Simulation summary

r²SCAN with HSE06 band edges gives Pm replacing Ba in BaWO₄-II (4e site, x = 0.5, y = 0.56, z = 0.85, in the growth limit that most favours the defect) (remark: further charges may be stable) a defect formation energy of the +1 charge state for EF at the valence band edge of -3.17 eV and a defect formation energy of the 0 charge state for EF at the valence band edge of 0.94 eV.